Computed values

cubic BaCaZrNbO₆ (F-43m, #216); PBEsol; formation energy -3.07 eV/atom
orthorhombic ZrSi (Cmmm, #65); PBEsol (remark: without LO-TO splitting); highest zone-center phonon frequency 331 cm-1
PbO, sheet; PW91; electron affinity 1.84 eV
Sn5Ge11 (P3m1); r2SCAN; volume 26.5 Å³/atom
orthorhombic NbVN₂ (Pmm2, #25), ε_biax = +0.8% in the (001) plane; SevenNet-l3i5 (machine-learned potential) (remark: without LO-TO splitting); highest zone-center phonon frequency 610 cm-1
orthorhombic WMoTe₄ (Pmn2₁, #31), ε_biax = +0.5% in the (001) plane; PBE+D3(BJ); longest distance from Mo to its first shell of neighbours 2.871 Å; strain normal to the (001) plane -0.606 %
cubic Mn₄N (P-43m, #215); LDA; formation energy 0.04 eV/atom; vs experiment: Mn4N (Pm-3m): formation enthalpy -128.53 kJ/mol (298 K)
orthorhombic Zr₃HfSe₈ (Pmm2, #25); PBE+D3(BJ); formation energy -1.20 eV/atom